Calculated properties

When Cu3Nb2O8 [P-1] is calculated with r²SCAN+rVV10, the density is 5.69 g/cm3, the energy relative to competing phases is 31 meV per atom and the cohesive energy is 5.67 eV atom⁻¹.
We ran r²SCAN on PrNiGa [Pnma, #62] and found that its density is 7.78 g/cm3, its energy relative to competing phases is 13 meV per atom and its electronic density of states at the Fermi level N(EF) is 0.63 per eV per atom.
When Ca2Cu2Si [C2/c] is calculated with r²SCAN, the density is 4.02 g/cm3, the energy relative to competing phases is 26 meV per atom, the cohesive energy is 3.65 eV atom⁻¹ and the electronic density of states at the Fermi level N(EF) is 0.24 per eV per atom.
When TaZn3 [Pm-3m, #221] is calculated with PBEsol, the density is 10.82 g/cm3, the energy relative to competing phases is 6 meV per atom and the electronic density of states at the Fermi level N(EF) is 0.30 per eV per atom.
We ran r²SCAN+rVV10 on La2O(CN2)2 [C2/c] and found that its density is 5.02 g/cm3, its energy relative to competing phases is -18 meV per atom and its cohesive energy is 6.62 eV atom⁻¹.
When Hf3Ge [P42/n, #86] is calculated with r²SCAN+rVV10, the density is 12.60 g/cm3, the energy relative to competing phases is 22 meV per atom, the cohesive energy is 6.57 eV atom⁻¹ and the electronic density of states at the Fermi level N(EF) is 0.76 per eV per atom.
When PtCuSn2 [P-3m1, #164] is calculated with r²SCAN, the density is 10.55 g/cm3, the energy relative to competing phases is 7 meV per atom, the cohesive energy is 4.32 eV atom⁻¹ and the electronic density of states at the Fermi level N(EF) is 0.34 per eV per atom.
When Cu2Te2Se [P-1] is calculated with r²SCAN, the density is 6.28 g/cm3, the energy relative to competing phases is 105 meV per atom, the cohesive energy is 2.98 eV atom⁻¹ and the electronic density of states at the Fermi level N(EF) is 0.22 per eV per atom.
When Bi2SeS2 [R-3m, #166] is calculated with r²SCAN, the density is 6.57 g/cm3 and the cohesive energy is 2.98 eV atom⁻¹.
When Cu2MgSiTe4 [I-42m] is calculated with r²SCAN+rVV10, the density is 5.23 g/cm3, the energy relative to competing phases is 25 meV per atom and the cohesive energy is 3.43 eV atom⁻¹.
When LaSnO [P4/nmm, #129] is calculated with r²SCAN, the density is 6.46 g/cm3, the energy relative to competing phases is -65 meV per atom, the cohesive energy is 5.69 eV atom⁻¹ and the electronic density of states at the Fermi level N(EF) is 0.20 per eV per atom.
We ran r²SCAN on Tb2Pt2Pb [P4/mbm, #127] and found that its density is 13.50 g/cm3, its energy relative to competing phases is -21 meV per atom and its electronic density of states at the Fermi level N(EF) is 0.45 per eV per atom.
We ran r²SCAN on Pt3CuAl [Cmcm, #63] and found that its density is 15.96 g/cm3, its energy relative to competing phases is 12 meV per atom, its cohesive energy is 5.53 eV atom⁻¹ and its electronic density of states at the Fermi level N(EF) is 0.38 per eV per atom.
When ordered LaTe0.25S0.75 [P63/mmc, #194] is calculated with r²SCAN+rVV10, the density is 5.93 g/cm3, the energy relative to competing phases is 12 meV per atom, the cohesive energy is 5.88 eV atom⁻¹ and the electronic density of states at the Fermi level N(EF) is 0.35 per eV per atom.
When NaTaO3 (Pnma) is measured, the density is 7.127 g/cm³ (single crystal). We ran r²SCAN on tetragonal perovskite NaTaO3 and found that its density is 7.05 g/cm3, its energy relative to competing phases is 9 meV per atom and its cohesive energy is 6.38 eV atom⁻¹.
When In3TaO7 [C2221, #20] (treated as non-magnetic) is calculated with r²SCAN, the density is 7.71 g/cm3 and the cohesive energy is 5.32 eV atom⁻¹.